Simulation summary

CdSn3S3Te (R3m) / PET-OMat-S (machine-learned potential) / formation enthalpy: -0.35 eV atom⁻¹
WCo4Al5 (P4/mmm) / PET-OMat-S (machine-learned potential) / formation enthalpy: -0.46 eV atom⁻¹
ScMnGe (P4/nmm) / HSE06 / formation enthalpy: -0.65 eV atom⁻¹
NiCuCl6 (R-3) / LDA (remark: doubtful: it includes the strain energy of another functional's geometry) / formation enthalpy: -0.58 eV atom⁻¹
CsCoTiO4 (Cm) / PBE+U / formation enthalpy: -2.43 eV atom⁻¹
NaLi3Ta4O12 (Im-3) / PBEsol / formation enthalpy: -2.77 eV atom⁻¹
Mn2FeIr2CoGa2 (P-4m2) / MACE-MPA-0 (machine-learned potential) / formation enthalpy: -0.27 eV atom⁻¹
Ga2Al4N5As (P3m1) / PET-OMat-S (machine-learned potential) / formation enthalpy: -0.84 eV atom⁻¹
Sr2AsI (R-3m) / PET-OMat-S (machine-learned potential) / formation enthalpy: -1.50 eV atom⁻¹
In6NP4As (P3m1) / LDA (remark: doubtful: it includes the strain energy of another functional's geometry) / formation enthalpy: -0.13 eV atom⁻¹
TaMoCr2C2 (Pm) / rMS-RPBEl / formation enthalpy: -0.11 eV atom⁻¹
In3AlN2As2 (Cm) / AM05 (remark: doubtful: it includes the strain energy of another functional's geometry) / formation enthalpy: -0.12 eV atom⁻¹